an O vacancy with added 2 H near the interface of monoclinic HfO2(001) on amorphous SiO2, 0.7 Å into the monoclinic HfO2 from interface 1; HISS (remark: one site in one model; a metastable level in HSE06; the same calculation in HSE06 missed its lab check); ε(+2/+1) − E<sub>VBM</sub> (monoclinic HfO<sub>2</sub>): 5.75 eV; ε(+1/0) − E<sub>VBM</sub> (monoclinic HfO<sub>2</sub>): 3.05 eV
gas-phase oxidative addition Ir(EtCp)(CO) + CH3OH → IrH(CH3O)(EtCp)(CO); transition-state theory with Eckart tunneling on ωB97M-V//ωB97X-D3(BJ) (remark: this method missed its lab check on rates; needs a change of spin, so may be far slower; overstated, as the saddle lies below the reactants; may be far slower at low pressure; a path in another spin may be far faster; strong spin-orbit coupling is left out); log10(k<sub>∞</sub>/cm³ molecule⁻¹ s⁻¹) at 100 °C on the singlet surface: -10.9; log10(k<sub>∞</sub>/cm³ molecule⁻¹ s⁻¹) at 200 °C on the singlet surface: -11.9; log10(k<sub>∞</sub>/cm³ molecule⁻¹ s⁻¹) at 300 °C on the singlet surface: -12.5; log10(k<sub>∞</sub>/cm³ molecule⁻¹ s⁻¹) at 400 °C on the singlet surface: -12.9
reaction Al(CH3CH(CH2)CH3)(hfac)* → Al(CH3CH(CH2)CH3)* + hfac* on Al/Cu-terminated θ-CuAl2(101), hfac: hexafluoroacetylacetonate; rev-vdW-DF2 (remark: this method missed its lab check; the saddle has no imaginary mode on a rigid slab); activation barrier relative to the adsorbed reactant: 1.33 eV
non-crystalline Ga-Zn oxide of metal composition Ga:Zn = 5:1, Zn atom (neighbours O at 1.88, 1.91 and 2.03 Å; nearest metal Ga at 3.14 Å; 2.59 Å from the defect) at an O vacancy (charge +2; the missing O was bonded to 2 Ga and 1 Zn; nearest metals Ga at 2.1 Å, Ga at 2.5 Å, Zn at 2.6 Å, Ga at 2.9 Å and Ga at 3.3 Å); DFT (r2SCAN) (remark: not checked against measurements; a learned potential made the glass; includes a lasting rearrangement of the glass; without the cell's charged background, about 0.2 eV higher per unit of positive charge; with the core hole its sign may differ); Zn 1s XPS binding energy shift (initial-state approximation) referenced to the mean of all Zn sites in the defect-free film: 0.81 eV; Zn 1s BE shift (initial state only, same atom, defective minus pristine): 0.54 eV
a-InGaZnO (In:Ga:Zn = 2:3:1), O atom (neighbours Ga at 1.83 Å (which has 4 O), Ga at 1.92 Å (4 O), In at 2.36 Å (6 O), Zn at 2.42 Å (5 O)), pristine, quenched model 7, 1 eV broadening, energies calibrated against the measured ZnO peak; LAK with a full core hole on r²SCAN geometries (remark: not checked against measurements; a learned potential made the glass); O K-edge XANES peak height (absolute cross section, peak 1 of 3): 1.21 Mb; O K-edge XAS peak cross-section (peak 2 of 3): 1.26 Mb; O K-edge absorption cross section at the 3rd of 3 peaks: 0.48 Mb
β-gallium oxide, vacancy-zirconium pair (V<sub>Ga</sub>–Zr<sub>Ga</sub>), on Ga bonded to 4 O at 1.84 Å on average and Ga bonded to 4 O at 1.84 Å on average, magnetization 2 μB per cell at charge 0 and 1 μB per cell at charge -1; HISS (remark: it has rearranged away from the named sites; one charge is never the lowest (negative U)); generalised configuration coordinate offset ΔQ between the 0 and -1 charge states: 2.82 amu^½ Å; largest single-atom relaxation between charge states 0 and -1: 0.22 Å
a-InGaZnO (In:Ga:Zn = 4:1:1), O atom (bonded to 2 In and 1 Ga; 3.96 Å from the defect) at interstitial H (charge -1; as a hydroxyl; nearest metals Ga at 2.4 Å, In at 2.7 Å, In at 2.7 Å, In at 2.9 Å and In at 3.1 Å); DFT (r2SCAN) (remark: such values missed their lab check; a learned potential made the glass; metals trap two of the electrons, and in HSE06 such forms are almost never as stable as charge +1; includes a lasting rearrangement of the glass); nuclear quadrupole coupling constant C_Q of ¹⁷O: 4.57 MHz; electric-field-gradient (EFG) asymmetry η: 0.27
wurtzite AlN (space group P63mc), Ga on Al's site next to Li on Al's site, charge -1, spin 1/2, about Cs symmetry, nucleus: N with 3 Al at 1.82 to 1.85 Å and 1 Li at 1.95 Å, 3.31 Å from the atom with the most spin, mean of 2 alike; DD-PBE0 on HSE06 geometries (remark: the sign means little, as η is near 1); C<sub>Q</sub>(¹⁴N): -0.57 MHz